First-principles data

According to ωB97X-D3(BJ), gaseous Sn(OMe) (name: methoxotin) has a Sn-O distance of 1.969 Å. According to r2SCAN, an O atom (bonded to 2 In and 1 Ga; 2.39 Å from the defect) at interstitial H (charge -1; as H on metal; nearest metals Ga at 1.8 Å, In at 1.8 Å, Zn at 2.5 Å, In at 2.8 Å and Ga at 2.8 Å) in amorphous In-Ga-Zn oxide (In:Ga:Zn = 4:2:3) (remark: such values missed their lab check; a learned potential made the glass; usually not the lowest form at this charge; the sign means little, as η is near 1) has a quadrupole coupling C_Q of ¹⁷O of 5.14 MHz and a field-gradient asymmetry η of 0.92. According to r2SCAN, pyrite-type platinum dibismuthide in Pa3̄ (r2SCAN-relaxed structure) (remark: without dispersion, so weakly bound layers or chains may lie too far apart) has a mean Fermi velocity of 6.79 ×10⁵ m/s. According to RPBE ΔSCF on r2SCAN+rVV10 geometries, an N atom (bonded to H and 2 C, and to Ir of the surface) of intact adsorbed HNMe2 on pristine Ir(111) (surface coverage 0.98 nm⁻²) (remark: not checked against measurements) has a core-level N 1s binding-energy shift (relative to N bonded to H and 2 C in gaseous HNMe2, after adding the adsorbate-free surface's work function) of 0.48 eV. According to ωB97M-V/SMD//B3LYP-D4, the breaking of the Y-O bond in a cluster model of Y₂O₃, YF₂(H₂O)-OY(OH)₂(H₂O), on reaction with HF in the aqueous phase (3 additional explicit water molecules, 1 M etchant, pathway in which the metal first binds the incoming group) (remark: this method missed its lab check; includes the metal's uptake of water; the metal may hold too few waters; forms with a further bridge, which can be much lower, were left out) has an electronic energy of the reactant complex relative to the separated reactants of -183.8 kJ/mol, an electronic energy of the first transition state relative to the separated reactants (Y-F forms) of -168.2 kJ/mol, an electronic energy of the first intermediate relative to the separated reactants (with the bond whole and a new group other than water on the metal) of -200.8 kJ/mol, an electronic energy of the second transition state relative to the separated reactants (2 H transfers) of -151.0 kJ/mol, an electronic energy of the second intermediate relative to the separated reactants (with the bond whole and a new group other than water on the metal) of -164.3 kJ/mol and an electronic energy of the third transition state relative to the separated reactants (Y-O breaks) of -151.0 kJ/mol. According to B3LYP-D4/C-PCM, the first transition state in the aqueous cleavage of the Ti-O bond of Ti(OH)3-OSi(OH)3 (a cluster model of a silicate of Ti) by HCl (3 further explicit waters, etchant at 1 mol/L, its parts already together, a path on which the metal first binds the new group; at this point: Ti-Cl forms) has a Ti-O distance (bond to the leaving group) of 1.866 Å, a magnitude of the imaginary frequency of 136 cm-1, a Ti-Cl distance (forming bond) of 2.921 Å and an angle between the forming bond and the bond to the leaving group of 82 degrees. According to r2SCAN, wurtzite GaN alloyed with Mg and Sn at 4.17% and 4.17% of the cation sites, respectively (fully relaxed, single Ga₄₄Mg₂Sn₂N₄₈ SQS) (remark: the same calculation in r2SCAN+rVV10 missed its lab check) has an optical permittivity perpendicular to c of 5.44 and an optical permittivity along c of 5.60. At the LDA level, Y-doped t-HfO₂ (P42/nmc, 12.5% cation substitution, 3.12% of O sites vacant for charge compensation, dopants filling successive cation planes normal to the polar-phase c axis) (Hf₂₈Y₄O₆₂ periodic cell, no epitaxial constraint, relaxed lattice) (remark: the same calculation in r2SCAN+rVV10 missed its lab check; the tetragonal cell is distorted, and is tetragonal only on average) shows a mean static permittivity (at fixed strain) of 32.0, a lowest principal static permittivity (at fixed strain) of 25.9, a middle principal static permittivity (at fixed strain) of 30.2 and a highest principal static permittivity (at fixed strain) of 39.9.